Calculated properties

- TiO2 (space group Fd-3m): HSEsol calculated minimum direct energy gap 4.715 eV [expt.: TiO2 (anatase, I41/amd): smallest direct gap 3.5 eV]
- Br4CuGa (space group C2/m, no. 12): LDA calculated minimum direct energy gap 0.382 eV
- PbSeSnTe, two-dimensional (2D) nanosheet: PBEsol calculated minimum direct energy gap 0.650 eV
- MgO2Sn (space group Imma, no. 74), +0.5% uniaxial strain along [010]: LDA calculated minimum direct energy gap 1.747 eV